DFT results

crystal & system & method & remark & maximum zone-center phonon frequency (no LO-TO splitting) [1/cm] \\
\hline
HfNI & sheet & PET-OMat-S+D3(BJ) (machine-learned potential) & without LO-TO splitting & 643 \\